With r2SCAN, we obtain for monoclinic TiAg3F9 (space group Cc) an average Bader volume per Ag atom of 18.3 Å^3, an average Bader volume per Ti atom of 6.5 Å^3 and an average Bader volume per F atom of 14.5 Å^3. Calculations on trigonal Bi4As2S3 (space group P-3m1) with r2SCAN+rVV10 yield an average Bader volume per Bi atom of 24.2 Å^3, an average Bader volume per As atom of 27.5 Å^3 and an average Bader volume per S atom of 28.5 Å^3. With r2SCAN, we obtain for orthorhombic AlPtSc (space group Pnma) an average Bader volume per Sc atom of 11.0 Å^3, an average Bader volume per Pt atom of 33.6 Å^3 and an average Bader volume per Al atom of 7.8 Å^3. With r2SCAN+rVV10, we obtain for orthorhombic KCs2GeBr5 (space group Cmc21) an average Bader volume per Cs atom of 38.6 Å^3, an average Bader volume per K atom of 23.1 Å^3, an average Bader volume per Ge atom of 20.4 Å^3 and an average Bader volume per Br atom of 41.7 Å^3. Calculations on La8RhIr4 (space group R-3m) with r2SCAN yield an average Bader volume per La atom of 30.3 Å^3, an average Bader volume per Rh atom of 31.9 Å^3 and an average Bader volume per Ir atom of 33.8 Å^3. Calculations on CeAgH2Br8 (space group P-1) with r2SCAN+rVV10 yield an average Bader volume per Ag atom of 18.0 Å^3, an average Bader volume per Ce atom of 18.6 Å^3, an average Bader volume per H atom of 5.2 Å^3 and an average Bader volume per Br atom of 36.8 Å^3. With r2SCAN, we obtain for rhombohedral Pt8Ca3Sr (space group R3m) an average Bader volume per Sr atom of 16.4 Å^3, an average Bader volume per Ca atom of 12.9 Å^3 and an average Bader volume per Pt atom of 21.6 Å^3. Calculations on monoclinic MnNi2Cl6 (space group C2/m) with r2SCAN+U+rVV10 yield an average Bader volume per Ni atom of 10.1 Å^3, an average Bader volume per Mn atom of 10.9 Å^3 and an average Bader volume per Cl atom of 26.2 Å^3.